Simulation summary

Calculations on L12 TiPd3 (Pm-3m) (+1.5% uniaxial strain along [111]) with HSE yield a lowest optical phonon at the zone centre (negative if imaginary) of 111.2 cm⁻¹.
With r²SCAN, we obtain for Al3P2As (I-4m2) (+0.5% biaxial strain in the (001) plane) a strain normal to the (001) plane of -0.488 %.
With r²SCAN0, we obtain for AlBP₂ (P4̄m2, tetragonal) (-1.5% uniaxial strain along [110]) a computed band gap of 2.01 eV.
With GFN1-xTB (tight binding), we obtain for SnGe₃ (R3m, rhombohedral) (+1.5% biaxial strain in the (0001) plane) a volume of 26.7 Å³/atom.
Calculations on CsYCdI₆ (P312, trigonal) with r²SCAN+SOC yield a volume of 50.9 Å³/atom.
Calculations on Fe2PtPd (P4/mmm) (+2.4% biaxial strain in the (001) plane) with BLYP+SOC yield a net moment of 1.65 μB/atom.
With optPBE-vdW, we obtain for BaPt₂Au₃ (Cmmm, orthorhombic) a volume of 21.7 Å³/atom.
With r²SCAN-L, we obtain for Au₃AsS₄ (Pmn2₁, orthorhombic) (remark: doubtful: the gap is so narrow that the bands may be inverted) a mean electron mass of 0.95 m_e.